Calculated properties

formula  space group  case  functional  result
Ca4Sb2S  I-42d, tetragonal  Te_Sb defect, 1-in-8 replacement  sX-LDA  theoretical widest gap near the Fermi level 0.705 eV; theoretical gap between filled and empty levels 0.134 eV; net spin moment of the cell 1 μB; largest spin moment on one atom 0.046 μB
ordered Hg0.8Zn0.2Se0.2Te0.8  I-4, tetragonal  -  DFT-HSE06  theoretical widest gap near the Fermi level 0.280 eV; theoretical gap between filled and empty levels 0.280 eV